Simulation summary

According to CCSD(T)//ωB97X-D3(BJ), dissociative electron attachment to gas-phase TaCl$_2$(OH) yielding Cl⁻ and TaCl(OH) (remark: not checked against measurements; a ground state's spin is unsure) has a thermodynamic threshold energy at 0 K of 1.36 eV.
At the CCSD(T)//ωB97X-D3(BJ) level, the gas-phase ion-pair formation e⁻ + ZrCpCl2 → ZrCpCl⁺ + Cl⁻ + e⁻ (remark: not checked against measurements) shows a thermodynamic threshold energy at 0 K of 8.01 eV.
At the r2SCAN-D4//ωB97X-D3(BJ) level, the gas-phase dissociative electron attachment e⁻ + Al(CH2Ph)Cl2 → Al(CH2Ph)Cl⁻ + Cl (remark: not checked against measurements) shows a thermodynamic threshold energy at 0 K of 3.31 eV.
At the B2GP-PLYP-D3(BJ)//ωB97X-D3(BJ) level, the EI fragmentation NiCl(OH) + e⁻ → [OH]⁺ + NiCl + 2e⁻ (gas phase) (remark: not checked against measurements; spin-contaminated; an electronic state is unsure) shows a thermodynamic threshold energy at 0 K of 17.17 eV.
According to B2GP-PLYP-D3(BJ)//ωB97X-D3(BJ), OH⁻ formation from TaCl(OH) by gas-phase DEA with loss of neutral TaCl (remark: not checked against measurements; includes a large, rough spin-orbit shift; a ground state's spin is unsure; spin-contaminated) has a thermodynamic threshold energy at 0 K of 3.94 eV.
According to ωB97M-V//ωB97X-D3(BJ), the gas-phase dissociative ionization e⁻ + HfCp(NMe2)2 → Hf(NMe2)2⁺ + Cp + 2 e⁻ (remark: not checked against measurements) has a thermodynamic threshold energy at 0 K of 10.04 eV.
According to CCSD(T)//ωB97X-D3(BJ), the O-loss channel forming BCl$_2$⁻ in DEA to gaseous BOCl$_2$ (remark: not checked against measurements) has a thermodynamic threshold energy at 0 K of 4.30 eV.
At the PBE0-D3(BJ)//ωB97X-D3(BJ) level, the F-loss channel forming RuHF⁻ in DEA to gaseous RuHF$_2$ (remark: not checked against measurements) shows a thermodynamic threshold energy at 0 K of 3.00 eV.